DFT results

Crystal	Symmetry	Case	Method	Result
Mo((CH3)3CN)2(N(CH3)2) adsorbed on Si-terminated Mo3Si(110)	-	-	rev-vdW-DF2	shortest bond from adsorbate Mo to surface Mo 2.70 Å; shortest bond from adsorbate Mo to surface Si 2.75 Å; shortest bond from adsorbate N to surface Si 1.82 Å; longest C-C bond length within the adsorbate 1.54 Å; longest Mo-N bond length within the adsorbate 2.20 Å; longest C-N bond length within the adsorbate 1.49 Å
abstraction reaction AlH(CH3)2 + NH2 → Al(CH3)2 + NH3 in the gas phase	-	-	ωB97M-V//ωB97X-D3(BJ)	Eckart tunneling factor at the highest transition state (100 °C) 1; Eckart tunneling factor at the highest transition state (200 °C) 1; Eckart tunneling factor at the highest transition state (300 °C) 1; Eckart tunneling factor at the highest transition state (400 °C) 1
CaRh3B2	P6/mmm	r2SCAN structure	r2SCAN meta-GGA	ballistic conductance per area (across the (0001) plane) 0.401 ×10¹⁵ S/m²; ballistic conductance per area (across the (10-10) plane) 0.279 ×10¹⁵ S/m²; ballistic conductance per area (across the (11-20) plane) 0.291 ×10¹⁵ S/m²; ballistic conductance per area (across the (10-11) plane) 0.374 ×10¹⁵ S/m²
gas-phase ligand exchange Ni(EtCp)2 + AlH3 → NiH(EtCp) + AlH2(EtCp)	-	-	ωB97M-V//ωB97X-D3(BJ)	Eckart tunneling factor at the highest transition state (100 °C) 1; Eckart tunneling factor at the highest transition state (200 °C) 1; Eckart tunneling factor at the highest transition state (300 °C) 1; Eckart tunneling factor at the highest transition state (400 °C) 1